* CdSnSb2 (space group R3m), P substituting for Sb (next to 1 Cd and 3 Sn), 1 in 14: PBEsol substitution energy E_sub 0.30 eV
* NaAlSi (space group #129), Ga_Si center, 1 out of 8: revTPSS (remark: doubtful: it includes the strain energy of another functional's geometry) substitution energy E_sub 0.24 eV
* ScNbB4 (space group #47), C_B center (site 2 of 2), 1 out of 16: PBE substitution energy E_sub 1.44 eV
* Pt3PdGe2Si2 (space group Pm), Al substituting for Si (8-fold site), 1 in 8: SevenNet-l3i5 (machine-learned potential) substitution energy E_sub -0.69 eV
* HfTa2C3 (space group #164), B_C center (next to 3 Hf and 3 Ta), 1 out of 12: PBE (remark: doubtful: it includes the strain energy of another functional's geometry) substitution energy E_sub 0.41 eV
* Ge2SiN4 (space group #11), C_N center (site 3 of 4), 1 out of 16: SevenNet-0 (machine-learned potential) substitution energy E_sub 2.70 eV
* tetragonal ZrH2, O_H center, 1 out of 32: r2SCAN substitution energy E_sub -3.89 eV
* TiSn2S6 (space group #12), Bi_Sn center, 1 out of 6: PBE+D3(BJ) substitution energy E_sub 1.08 eV
* ZnAl2 (space group Immm), Ga substituting for Al, 1 in 18: PBEsol (remark: doubtful) substitution energy E_sub 0.02 eV
* CoCuBC (space group #38), Ru_Co center, 1 out of 8: MACE-MPA-0 (machine-learned potential) (remark: doubtful: it relaxed to a cell whose proportions differ from the given one's by over 8%) substitution energy E_sub 0.26 eV
* cotunnite (PbCl2) (space group #62), Sn_Pb center, 1 out of 8: LDA (remark: doubtful: it includes the strain energy of another functional's geometry) substitution energy E_sub 0.47 eV
* Zr3Cu4Si2 (space group #157), As_Si center, 1 out of 6: PBE substitution energy E_sub -0.22 eV
* CdZnO2 (space group P-4m2), Al substituting for Zn, 1 in 8: PBEsol (remark: doubtful) substitution energy E_sub -3.84 eV
* Ge2Sb2Te5 (space group Cm), In substituting for Ge (site 2 of 2), 1 in 8: rev-vdW-DF2 (remark: doubtful: it includes the strain energy of another functional's geometry) substitution energy E_sub -0.34 eV
* ordered Ta0.5Nb0.5P (space group #44), Ge_P center (next to 4 Nb and 2 Ta), doped at 1 in 18, biaxially strained by +0.5% in the (010) plane (tetragonal {100}): PET-OMat-S (machine-learned potential) substitution energy E_sub 1.83 eV
* MoSiC2 (space group #115), Sb_Mo center, 1 out of 8: PBEsol substitution energy E_sub 0.82 eV
* HfTiS2Se2 (space group #6), N_S center (next to 2 Hf and 1 Ti), 1 out of 8: PBE+D3(BJ) substitution energy E_sub 0.95 eV
* NbW2MoS8 (space group #25), As_S center (next to 2 Mo and 1 W), 1 out of 32: PBE+D3(BJ) substitution energy E_sub 2.00 eV
* ordered Sn0.25Ge0.75 (space group #156), Ga_Ge center (next to 4 Ge), 1 out of 27: r2SCAN substitution energy E_sub -0.26 eV
* Mg4TeSe3 (space group R3m), Br substituting for Se (site 1 of 3), under -3% of biaxial strain in the (0001) plane (on the ordered crystal's own axes), 1 in 12: PBE substitution energy E_sub 1.65 eV
* Ga2CO (space group #156), N_C center, 1 out of 9: PET-MAD-S 1.6 (machine-learned potential) substitution energy E_sub -2.26 eV
* Nb, W_Nb center, 1 out of 32: PBE substitution energy E_sub -0.11 eV
* SnGe3SSe3 (space group #6), Bi_Se center (next to 2 Ge and 1 Sn), 1 out of 12: MACE-MPA-0 (machine-learned potential) (remark: doubtful: it includes the strain energy of another functional's geometry) substitution energy E_sub 1.36 eV
* Sc3InGa2N6 (space group Cm), Zn substituting for Ga (site 2 of 2), 1 in 4: LDA (remark: doubtful: it includes the strain energy of another functional's geometry) substitution energy E_sub 1.78 eV